DFT results

- α-cristobalite SiO2 cut along the (101) plane and hydroxylated to 4.9 Q³ Si–OH groups per nm², etch step (*O)2SiF2 + PF3(g) → (*O)SiF3 + *OPF2 (PF3 breaking the Si-O back bond; once the site has reacted with 1 HF), cell area 1.63 nm²: r²SCAN+rVV10 (remark: charges from the smooth valence density) total Bader charge of the gas-derived atoms at the transition state -0.12 e, summed Bader partial charge of the atoms supplied by the gas (after reaction, before product desorption) -0.09 e
- β-Si3N4(0001) with NH2 and NH coverages of 6.0 and 6.0 nm⁻², etch step (*N)2(*NH)SiBr + HF(g) → (*N)2SiBrF···*NH2 (HF adding across the Si-N back bond (to *NH)), cell area 1.50 nm²: r²SCAN+rVV10 (remark: charges from the smooth valence density) total Bader charge of the gas-derived atoms at the transition state -0.24 e